First-principles data

At the DFT-r2SCAN level, Be2PCl (I-42d) shows a volume of 16.1 Å³/atom. According to DFT-r2SCAN, CdZn3Be4Se8 (P-42m) has a volume of 20.5 Å³/atom. At the optB86b-vdW level, BiO(NO3) (Pcca) shows a volume of 12.6 Å³/atom. At the DFT-r2SCAN level, Fe2GeB2 (Cmmm) shows a volume of 9.3 Å³/atom.